Simulation summary

formula; space group; case; functional; result
Co3Ni5Si3Ge; Pm, monoclinic; under +3.38% shear between [001] and [100]; PET-OMat-S (machine-learned potential); "E_strain 2.553 meV atom⁻¹; stress in shear 2.148 GPa"
PdNiSn2; P-3m1, trigonal; -; GGA-PBE; V/N 19.0 A^3/atom